Calculated properties

Crystal & Symmetry & System & Method & Remark & Surface energy [J/m²] \\
\hline
cubic K2GeF6 & - & (110) face, t_film = 5.8 Å & r²SCAN+D3(BJ) & - & 0.28 \\
ordered Sb2Se1.5Te1.5 & Immm, no. 71 & (001) face, t_film = 10.8 Å & r2SCAN meta-GGA & - & 0.12 \\
Ru2Co3 & Immm, no. 71 & (110) face, t_film = 8.4 Å & DFT-LDA & doubtful: it includes the strain energy of another functional's geometry & 2.64 \\
CaLa2HfO6 & P2_1/c, no. 14 & (010) face, t_film = 11.9 Å & HISS+SOC & doubtful: it includes the strain energy of another functional's geometry & 1.14 \\